First-principles data

Calculations on substitutional Sc on the Al site paired with substitutional Li on the Al site in AlN (aluminium nitride) (charge +1, spin 3/2, about Cs symmetry, nucleus: N with 2 Al at 1.86 Å, 1 Li at 1.99 Å and 1 Sc at 2.03 Å, 3.28 Å from the atom with the most spin) with HSE06 yield a local p-channel spin population (PAW-sphere projection) of 0.186 electrons.
With HSE06 on r²SCAN geometries, we obtain for a Ga atom (bonded to 4 O; 3.59 Å from the defect) at interstitial H (charge -1; as H on metal; nearest metals Ga at 1.7 Å, Ga at 1.8 Å, Ga at 2.6 Å, Ga at 2.9 Å and Ga at 3.2 Å) in Ga2O3 in the amorphous phase (remark: such values missed their lab check; a learned potential made the glass; usually not the lowest form at this charge) a NQCC C_Q for Ga-71 of -20.7 MHz.
Calculations on the band of the antisymmetric stretch of H bonded to two Si (one mode per cell) at the reacting site after the step Cl* + H* → HCl(g) (with both atoms from the first of two neighbouring top atoms that aren't dimerised (SiH-Cl and SiH-H); each site atom also has an outer H) on Si-topped Ge(001)-2×1 surface, otherwise H-passivated (computational cell 2.6 nm² in area) with PBEsol (remark: not checked against measurements; the product may have lower forms) yield an integrated IR absorption intensity per cell, polarised along the surface normal of 2.1 km/mol.
Calculations on substitutional Ga on the Si site paired with substitutional Cl on the C site in 4H-carborundum (space group P63mc, hexagonal) (4H polytype, charge -1, spin 1/2, on the hexagonal site of C and the hexagonal site of Si, about C1 symmetry, nucleus: Cl with 2 Si at 2.15 to 2.45 Å and 1 Ga at 2.32 Å, part of the defect, 2.45 Å from the atom with the most spin) with HSE06 yield a quadrupolar coupling constant CQ of chlorine-35 of -17.8 MHz, an asymmetry of the EFG tensor of 0.63, a Voronoi atomic spin population ρ of 0.019 electrons, an integrated s spin density inside the atomic PAW sphere of 0.002 electrons, a local p-channel spin population (PAW-sphere projection) of 0.010 electrons and a d-orbital spin population in the atom's PAW sphere of 0.003 electrons.
With LAK on r²SCAN geometries, we obtain for an O atom (bonded to 2 Ga; 2.08 Å from the defect) at interstitial H (charge -1; as a hydroxyl; nearest metals Ga at 2.5 Å, In at 2.7 Å, Ga at 3.1 Å, In at 3.2 Å and Ga at 3.2 Å) in amorphous In-Ga oxide (In:Ga = 1:2) (remark: such values missed their lab check; a learned potential made the glass; the structure isn't a minimum in HSE06; metals trap two of the electrons, and in HSE06 such forms are almost never as stable as charge +1; includes a lasting rearrangement of the glass) a C_Q(¹⁷O) of 4.78 MHz.
With HSE06, we obtain for a Si dangling bond (backed by two Si and one O) with added O near the interface of HfO2 on Si(001) (distance from interface 2 0.6 Å, within Si, underside (001) face adjoining HfO2) (remark: one site in one model; the passivant also bonds to other atoms) a net spin polarization N↑ − N↓ in charge state -1 of 0.00 μB, a shortest bond distance from the O atom, to a neighbouring Si, charge state -1 of 1.603 Å and a partial charge of the oxygen atom from intrinsic atomic orbitals, charge state -1 of -0.84 e.
Calculations on a Zn atom (bonded to 4 O at 1.94 to 2.02 Å) (the lower in coupling of 2 such) in a-In-Zn-O (cation ratio In:Zn = 1:5) (defect-free, melt-quenched sample 4) with LAK on r²SCAN geometries (remark: such values missed their lab check; a learned potential made the glass) yield an electric quadrupole interaction constant C_Q(⁶⁷Zn) of -13.2 MHz.
With PBE0-D3(BJ)//ωB97X-D3(BJ), we obtain for an intermediate of the gas-phase ligand exchange NbCp(CO)4 + AlH3 → NbH(CO)4 + AlH2Cp (singlet, with both the old and the new bonds) (remark: not checked against measurements) a 298 K enthalpy referenced to the isolated reactants of 22.3 kJ/mol.
With RPBE on r²SCAN geometries, we obtain for vacancy-mediated migration of vanadium in NbC (niobium(IV) carbide) (space group Fm-3m, cubic) (substituting for Nb, as a complex with a vacant Nb site) (remark: not checked against measurements; the ideal crystal is unstable in this method) a binding energy of the solute–vacancy pair (positive values mean binding) of 0.04 eV.
With HSE06, we obtain for substitutional Fe on the Ti site in anatase (titania) (total spin moment of 5 μB in the -1 charge state and 4 μB in the -2 charge state) (remark: the host also self-traps holes; such energies were too low in their lab check) a vertical emission energy for radiative capture of a hole by the defect in charge state -2 of 2.90 eV.
With HSE06, we obtain for Ba-doped tetragonal (P42/nmc) Hf0.25Zr0.75O2 with Ba on 3.12% of cation sites and compensating vacancies on 1.56% of O sites (0 GPa, Zr24Hf7BaO63 quasirandom supercell, single configuration) (remark: not checked against measurements; the tetragonal cell is distorted, and is tetragonal only on average) a min(apc, bpc, cpc) of 5.110 Å, an intermediate pseudocubic lattice constant of 5.110 Å and a largest pseudocubic lattice parameter of 5.221 Å.
With r2SCAN, we obtain for an In atom (with a share of the trapped electrons; neighbours O at 2.08, 2.11 and 2.14 Å; nearest metal In at 2.76 Å; 1.56 Å from the defect) at an O vacancy with one H 3.6 Å away (charge -1; as H on metal; the missing O was bonded to 2 In and 1 Zn; the metals nearest to the vacant site are In at 1.6 Å, In at 2.1 Å, In at 2.2 Å, Zn at 2.6 Å and Zn at 3.1 Å) in amorphous InGaZnO_x (In/Ga/Zn molar ratio 3/1/1) (remark: not checked against measurements; a learned potential made the glass; it may ionize in a larger cell; metals trap two of the electrons, and in HSE06 such forms are almost never as stable as charge +1; without the cell's charged background, about 0.2 eV higher per unit of positive charge; with the core hole its sign may differ) a ΔEB(In 1s, initial state) with respect to the pristine-film In average of 0.09 eV and an initial-state In 1s core-level binding energy shift relative to the same atom in the defect-free structure of 0.13 eV.
With ωB97M-V/SMD//B3LYP-D4, we obtain for the cleavage of the Al–N bond by HCl in water for the AlCl2(H2O)-NHAl(OH)2(H2O) cluster model of AlN (3 extra explicit H2O, [preassociated etchant] = 1 M, via initial coordination of the entering group to the metal) (remark: this method missed its lab check; a structure keeps a stray imaginary mode; the metal has fewer neighbors than in many solids, so may react far more easily than its film; the metal may hold too few waters; ωB97M-V's barriers on metals are below measured ones; forms with a further bridge, which can be much lower, were left out) a gas-phase electronic energy component of the Gibbs free energy of activation at 25 °C of 60.6 kJ/mol, a continuum solvation contribution to ΔG‡ at 25 °C of 25.1 kJ/mol, a zero-point correction to the Gibbs free energy barrier at 25 °C of -6.2 kJ/mol, a ΔH‡_thermal (25 °C, excl. ZPE) of -0.8 kJ/mol and a contribution of the entropy of activation to ΔG‡ at 25 °C (−TΔS‡) of 3.5 kJ/mol.
Calculations on an In atom (bonded to 6 O; 3.64 Å from the defect) at an O vacancy holding one H (charge +1; as H on metal; the missing O was bonded to 2 In and 2 Zn; nearest metals Zn at 1.9 Å, In at 2.1 Å, Zn at 2.6 Å, In at 3.0 Å and In at 3.6 Å) in a-In-Zn-O (cation ratio In:Zn = 1:1) with r2SCAN (remark: such values missed their lab check, which had only other elements; a learned potential made the glass) yield a ¹¹⁵In quadrupolar coupling constant C_Q of 58 MHz and an asymmetry ηQ of the quadrupole coupling tensor of 0.75.
Calculations on the band of the antisymmetric deformation of CH3 bonded to N (the lower in wavenumber of 2 such; 2 modes per cell) at the reacting site before the step NMe2* + H* → HNMe2 (earlier: HNMe2 dissociates at a bond to H) on clean Mo(110) (computational cell 1.1 nm² in area) with PBEsol (remark: such values missed their lab check in r2SCAN+rVV10) yield an intensity-weighted ⟨ν̃_harm⟩ of 1301 cm^-1.
With r²SCAN+rVV10, we obtain for a Si dangling bond (backed by three O) near the interface of SiO2 on Si0.75Ge0.25(110) strained to Si (4.3 Å into the amorphous SiO2 from interface 2, total charge 0, reaction: Si-H + HF → Si-F + H2) (remark: one path at one site in one model; the products have a lower arrangement; not checked against measurements) a product-state energy referenced to the isolated neutral passivated defect and gaseous HF of -1.36 eV.
Calculations on the reaction N-H* + N-Ta(NH2)4* → (N)2Ta(NH2)3* + NH3 (condensation; following N-H* + TaCl5 → N-TaCl4* + HCl and then N-TaCl4* + NH3 → N-TaCl3(NH2)* + HCl and then N-TaCl3(NH2)* + NH3 → N-TaCl2(NH2)2* + HCl and then N-TaCl2(NH2)2* + NH3 → N-TaCl(NH2)3* + HCl and then N-TaCl(NH2)3* + NH3 → N-Ta(NH2)4* + HCl; the grafted Ta is bonded to one NH of the surface) on (0001) surface of β-Si3N4 covered with NH2 (6.0 nm⁻²) and NH (6.0 nm⁻²) (simulation box cross-sectional area: 1.50 nm2) with HSE06-D3(BJ)//r²SCAN+rVV10 (remark: not checked against measurements; may be largely strain) yield an Ea of 1.18 eV and a backward activation energy from the adsorbed product complex of 0.58 eV.
Calculations on the reaction Ru(EtCp)2* → Ru(cyclo[C(CH2CH3)CCHCHCH])(EtCp)* + H* on Ru(10-15) precovered with 5.9 O per nm² (slab area 1.69 × 10⁻¹⁴ cm² per cell) with harmonic transition-state theory on RPBE//rev-vdW-DF2 (remark: the layer rearranges into a higher form than its reference, and a lower one may exist; the search may have missed a lower arrangement of the layer; may be too fast, as any rise to the separated fragments isn't counted) yield a log10 of the reactive uptake coefficient at 300 °C, excluding site blocking by the layer of -16.7.
Calculations on gas-phase ligand exchange between RuOF4 and Al(CH3)2Cl to form RuOClF3 and Al(CH3)2F with PW6B95-D3(BJ)//ωB97X-D3(BJ) (remark: not checked against measurements) yield a relative enthalpy ΔH of the singlet TS in step 2 of 2 at 298 K (separated reactants as zero) of -90.3 kJ/mol.
Calculations on a Zn atom (bonded to 4 O; 3.77 Å from the defect) (the higher in shift of 2 such) at an O vacancy with one H 3.8 Å away (charge -1; as H on metal; the missing O was bonded to 2 Ga and 1 Zn; the metals nearest to the vacant site are Zn at 1.7 Å, Ga at 1.8 Å, Zn at 2.1 Å, Zn at 2.4 Å and Zn at 2.8 Å) in amorphous Ga-Zn oxide (Ga:Zn = 1:2) with r2SCAN (remark: not checked against measurements; a learned potential made the glass; metals trap two of the electrons, and in HSE06 such forms are almost never as stable as charge +1; without the cell's charged background, about 0.2 eV higher per unit of positive charge; with the core hole its sign may differ) yield a ΔEB(Zn 1s, initial state) with respect to the pristine-film Zn average of 0.22 eV and an initial-state Zn 1s core-level binding energy shift relative to the same atom in the defect-free structure of 0.16 eV.
With optB88-vdW//rev-vdW-DF2, we obtain for the reaction SiH4* → SiH3* + H* on Si-terminated NiSi2(111) precovered with 5.2 CH2CHCH2 per nm² (slab area 1.15 × 10⁻¹⁴ cm² per cell) (remark: the same calculation in rev-vdW-DF2 missed its lab check on clean surfaces' barriers; the layer has a lower arrangement that the search missed; the surface itself rearranges; the search may have missed a lower arrangement of the layer) a transition-state energy referenced to the vapour-phase reactant of 1.18 eV.
Calculations on gaseous AlC7H23N2Si2 in the saturated vapor over solid Al2(hmds)2(Me)2(NH2)2 (hypothetical molecular crystal isostructural with its gallium counterpart, space group P21/c, 2 formula units per primitive cell) with r²SCAN-D4//rev-vdW-DF2 (remark: the same calculation in rev-vdW-DF2 missed its lab check on differences between like compounds; melting and decomposition are ignored; this method overstates metal-organics' vapor pressures, on average over tenfold; a very soft mode may overstate the entropy and pressure) yield a mole fraction at T(P_vap = 1 Torr) of 1.5e-07.
Calculations on the gas-phase protolysis Al(CH3)2Cl + HBr → Al(CH3)BrCl + CH4 with r²SCAN-D4//ωB97X-D3(BJ) (remark: the same calculation in ωB97M-V missed its lab check on activation energies) yield an activation enthalpy at 298 K relative to the separated reactants on the singlet surface of -12.7 kJ/mol.
With ωB97M-V/C-PCM//B3LYP-D4, we obtain for the cleavage of the Ge–O bond by H3PO4 in water for the Ge(OH)3-OGe(OH)3 cluster model of GeO2 (explicit solvation by 3 further H2O, 1 mol dm⁻³ etchant, by an associative mechanism) (remark: this method missed its lab check) a relative Gibbs energy of the post-reaction complex (25 °C, separated reactants as zero) of 13.4 kJ/mol.
With r2SCAN, we obtain for wurtzite Al0.75Sc0.25N with 2.08% of the anions replaced by As (no applied stress, one quasirandom Al36Sc12N47As supercell, single-domain homogeneous reversal by way of the h-BN-type structure) (remark: the same calculation in r2SCAN+rVV10 missed its lab check; real films switch at far lower fields) an intrinsic coercive field from max. dE/dP along the path, forward switching of 20.6 MV/cm and an intrinsic coercive field from the maximum slope of the switching path, backward of 20.1 MV/cm.
With ωB97X-D3(BJ), we obtain for the transition state of the gas-phase ligand metathesis of IrCl(CO)3 with SiH2Cl2 yielding IrH(CO)3 and SiHCl3 (step 1 of 2 on the singlet surface) an imag. freq. (abs. value) of 71 cm^-1, a length of the additional Ir-Si bond between the two reactants of 2.84 Å, an Ir-Si Mayer bond order (extra bond between the reactants) of 0.14 and a q_Hirshfeld (first reactant fragment) of 0.00 e.
With HSE06 on r²SCAN+rVV10 geometries, we obtain for Ca-Hf co-doped wurtzite AlN with 8.33% Ca and 8.33% Hf on the cation sites ((0001) film, -2% biaxial strain, one Al40Ca4Hf4N48 SQS, lowest-barrier unconstrained switching path found, 48 f.u.) (remark: not checked against measurements) a barrier height for polarization switching of 76.2 meV per formula unit.
With HSE06, we obtain for a Si vacancy with N in place of C beside it near the interface of SiO2 on the polar faces of 4H-SiC (in the 4H-SiC, 3.2 Å away from interface 1 with SiO2, Si face (0001)) (remark: one site in one model; the defect moves or rebonds away from this site; not checked against measurements) a passivation reaction energy (negative if exothermic) exchanging atoms with N2 molecules and graphite (Fermi level at mid-gap of 4H-SiC) of -2.42 eV.
With DD-PBE0 on HSE06 geometries, we obtain for substitutional W on the Hf site paired with substitutional Sr on the Hf site in ordered Hf0.5Zr0.5O2 (space group Pc, monoclinic) (polar orthorhombic phase, Hf and Zr in alternate (001) planes, charge -2, spin 1, about C1 symmetry, nucleus: W with 7 O at 2.00 to 2.20 Å, part of the defect and with the most spin) a Voronoi atomic spin population ρ of 1.489 electrons.
With PW6B95-D3(BJ)//ωB97X-D3(BJ), we obtain for the gas-phase addition reaction of OsO4 with SiH2Cl2 giving OsO3(SiH2ClO)Cl (remark: not checked against measurements) an activation enthalpy at 298 K relative to the separated reactants on the singlet surface of 99.5 kJ/mol.
With rev-vdW-DF2, we obtain for surface-bound Al(N(CH3)2)2Cl on NiAl(100) with aluminum termination (remark: this method missed its lab check) an adsorbate binding energy (negative = attractive) of -3.57 eV and a formation energy relative to Al(s), CH4(g), NH3(g), HCl(g) and H2(g) of -1.39 eV.
With HSE06, we obtain for nitrogen on the oxygen site near the Al2O3/GaN(0001) interface (1.1 Å deep in a-Al2O3 on N-face GaN (000-1), interface 2, 3 Al neighbours) (remark: one site in one model; this method missed its lab check) an E(0/-1) − EV, with EV of amorphous Al2O3 of 3.25 eV and a thermodynamic transition level (0/-1), energy below the conduction band minimum of amorphous Al2O3 of 2.19 eV.